Simulation summary

Task: estimate the DFT-r2SCAN result for Al2Ge2O7 in No. 15.
Answer: average vibrational frequency of the aluminum atoms 448 cm^-1, average vibrational frequency of the germanium atoms 307 cm^-1 and average vibrational frequency of the oxygen atoms 511 cm^-1

Task: estimate the r2SCAN+rVV10 result for H4Mg3O9Si2 in No. 185.
Answer: average vibrational frequency of the magnesium atoms 350 cm^-1, average vibrational frequency of the hydrogen atoms 1645 cm^-1, average vibrational frequency of the silicon atoms 590 cm^-1 and average vibrational frequency of the oxygen atoms 492 cm^-1

Q: What does DFT-r2SCAN give for H6RuYb2 in No. 225?
A: The average vibrational frequency of the ytterbium atoms is 87 cm^-1, the average vibrational frequency of the ruthenium atoms is 184 cm^-1 and the average vibrational frequency of the hydrogen atoms is 1043 cm^-1.

Task: estimate the r2SCAN+rVV10 result for CuAu-ordered In0.5Ga0.5Sb.
Answer: average phonon wavenumber 131 cm^-1, first-moment Debye temperature 251 K, largest phonon band gap 0 cm^-1, phonon zero-point energy EZP 24.4 meV atom⁻¹ and heat capacity per unit mass at constant volume and 298 K 0.224 J/(g K)

Task: estimate the DFT-r2SCAN result for BiInO3 in R-3.
Answer: average vibrational frequency of the bismuth atoms 103 cm^-1, average vibrational frequency of the indium atoms 165 cm^-1 and average vibrational frequency of the oxygen atoms 360 cm^-1

Q: What does r2SCAN+U give for FeO4P in No. 33?
A: The average vibrational frequency of the iron atoms is 274 cm^-1, the average vibrational frequency of the phosphorus atoms is 634 cm^-1 and the average vibrational frequency of the oxygen atoms is 501 cm^-1.

Q: What does r2SCAN+rVV10 give for Ba3PtSe2 in No. 71?
A: The average vibrational frequency of the barium atoms is 84 cm^-1, the average vibrational frequency of the platinum atoms is 56 cm^-1 and the average vibrational frequency of the selenium atoms is 112 cm^-1.

Task: estimate the r2SCAN+U result for V2O3F in Imma.
Answer: average vibrational frequency of the vanadium atoms 312 cm^-1, average vibrational frequency of the oxygen atoms 445 cm^-1 and average vibrational frequency of the fluorine atoms 319 cm^-1

Task: estimate the DFT-r2SCAN result for Rb2Gd4Cu4S9 in C2/m.
Answer: average vibrational frequency of the rubidium atoms 85 cm^-1, average vibrational frequency of the gadolinium atoms 109 cm^-1, average vibrational frequency of the copper atoms 103 cm^-1 and average vibrational frequency of the sulfur atoms 234 cm^-1

Q: What does DFT-r2SCAN give for Al3Si2Y2 in No. 12?
A: The average vibrational frequency of the yttrium atoms is 162 cm^-1, the average vibrational frequency of the aluminum atoms is 224 cm^-1 and the average vibrational frequency of the silicon atoms is 285 cm^-1.

Task: estimate the r2SCAN+U result for V2SiO4 in Pnma.
Answer: average vibrational frequency of the vanadium atoms 252 cm^-1, average vibrational frequency of the silicon atoms 581 cm^-1 and average vibrational frequency of the oxygen atoms 504 cm^-1

Q: What does r2SCAN+rVV10 give for AsGe in No. 160?
A: The average vibrational frequency of the germanium atoms is 190 cm^-1 and the average vibrational frequency of the arsenic atoms is 168 cm^-1.